First-principles data

SiGe (P3m1) by r²SCAN -> atomic volume 21.3 A^3/atom
Sc4PSeS2 (Cmmm) by PET-OMat-S (machine-learned potential) -> atomic volume 18.8 A^3/atom